| crystal | case | functional | remark | result |
|---|---|---|---|---|
| Mn–Au pair (neutral atoms, isolated) | ΔE = E_pair − ΣE_atom, lowest electronic state identified | scalar-relativistic Hartree-Fock | not checked against measurements | interaction potential at an internuclear distance of 2.2 Å -0.116 eV |
| Tc–Rh pair (neutral atoms, isolated) | ΔE = E_pair − ΣE_atom, lowest electronic state identified | scalar-relativistic ωB97M-V | not checked against measurements | interaction potential at an internuclear distance of 1.3 Å 38.42 eV; interaction potential at an internuclear distance of 1.4 Å 21.40 eV; interaction potential at an internuclear distance of 1.5 Å 11.20 eV; interaction potential at an internuclear distance of 1.6 Å 5.271 eV; interaction potential at an internuclear distance of 1.8 Å 0.309 eV; interaction potential at an internuclear distance of 2 Å -1.613 eV |
| an isolated pair of neutral Li and Ni atoms | lowest electronic state found, relative to the separate atoms | scalar-relativistic CCSD(T) | not checked against measurements; less sure, as one determinant describes the pair poorly | interaction potential at an internuclear distance of 1 Å 11.67 eV; interaction potential at an internuclear distance of 1.1 Å 7.217 eV; interaction potential at an internuclear distance of 1.2 Å 4.630 eV; interaction potential at an internuclear distance of 1.3 Å 2.921 eV |
| Hg–Bi pair (neutral atoms, isolated) | ΔE = E_pair − ΣE_atom, lowest electronic state identified | scalar-relativistic ωB97M-V | not checked against measurements; lacks spin-orbit coupling, which matters here | interaction potential at an internuclear distance of 2 Å 6.178 eV; interaction potential at an internuclear distance of 2.2 Å 2.611 eV; interaction potential at an internuclear distance of 2.4 Å 1.157 eV; interaction potential at an internuclear distance of 2.6 Å 0.444 eV; interaction potential at an internuclear distance of 2.8 Å 0.104 eV; interaction potential at an internuclear distance of 3 Å -0.030 eV |
| Ge–La pair (neutral atoms, isolated) | ΔE = E_pair − ΣE_atom, lowest electronic state identified | scalar-relativistic MP2 | not checked against measurements; less sure, as one determinant describes the pair poorly | interaction potential at an internuclear distance of 0.8 Å 511.2 eV; interaction potential at an internuclear distance of 1.5 Å 26.65 eV; interaction potential at an internuclear distance of 1.6 Å 17.01 eV |
| an isolated pair of neutral B and Cr atoms | lowest electronic state found, relative to the separate atoms | scalar-relativistic MP2 | not checked against measurements | interaction potential at an internuclear distance of 0.35 Å 742.1 eV; interaction potential at an internuclear distance of 0.4 Å 531.2 eV; interaction potential at an internuclear distance of 0.45 Å 392.7 eV; interaction potential at an internuclear distance of 0.5 Å 295.5 eV; interaction potential at an internuclear distance of 0.6 Å 167.4 eV; interaction potential at an internuclear distance of 0.7 Å 93.45 eV |
| Al–V pair (neutral atoms, isolated) | ΔE = E_pair − ΣE_atom, lowest electronic state identified | scalar-relativistic r²SCAN | not checked against measurements | interaction potential at an internuclear distance of 0.45 Å 878.4 eV; interaction potential at an internuclear distance of 0.5 Å 647.5 eV; interaction potential at an internuclear distance of 0.6 Å 381.3 eV; interaction potential at an internuclear distance of 0.7 Å 244.8 eV |
| an isolated pair of neutral Co and Ni atoms | lowest electronic state found, relative to the separate atoms | scalar-relativistic ωB97M-V | not checked against measurements | interaction potential at an internuclear distance of 2 Å -0.861 eV |
| Li–Cu pair (neutral atoms, isolated) | ΔE = E_pair − ΣE_atom, lowest electronic state identified | scalar-relativistic Hartree-Fock | not checked against measurements | interaction potential at an internuclear distance of 0.7 Å 65.73 eV; interaction potential at an internuclear distance of 0.8 Å 39.73 eV; interaction potential at an internuclear distance of 0.9 Å 24.64 eV; interaction potential at an internuclear distance of 1 Å 15.78 eV; interaction potential at an internuclear distance of 1.1 Å 10.52 eV; interaction potential at an internuclear distance of 1.2 Å 7.244 eV |
| an isolated pair of neutral Ti and Pt atoms | lowest electronic state found, relative to the separate atoms | scalar-relativistic CCSD(T) | not checked against measurements; lacks spin-orbit coupling, which matters here | interaction potential at an internuclear distance of 1.6 Å 2.494 eV; interaction potential at an internuclear distance of 1.8 Å -2.687 eV; interaction potential at an internuclear distance of 2 Å -4.143 eV |
| Mg–Ga pair (neutral atoms, isolated) | ΔE = E_pair − ΣE_atom, lowest electronic state identified | scalar-relativistic LDA | not checked against measurements | interaction potential at an internuclear distance of 1.8 Å 3.138 eV; interaction potential at an internuclear distance of 2 Å 1.067 eV; interaction potential at an internuclear distance of 2.2 Å -0.014 eV; interaction potential at an internuclear distance of 2.4 Å -0.529 eV; interaction potential at an internuclear distance of 2.6 Å -0.727 eV |
| H–P pair (neutral atoms, isolated) | ΔE = E_pair − ΣE_atom, lowest electronic state identified | scalar-relativistic MP2 | not checked against measurements | interaction potential at an internuclear distance of 0.6 Å 35.20 eV; interaction potential at an internuclear distance of 0.7 Å 19.80 eV; interaction potential at an internuclear distance of 0.8 Å 10.29 eV; interaction potential at an internuclear distance of 0.9 Å 4.474 eV; interaction potential at an internuclear distance of 1 Å 0.971 eV; interaction potential at an internuclear distance of 1.1 Å -1.074 eV |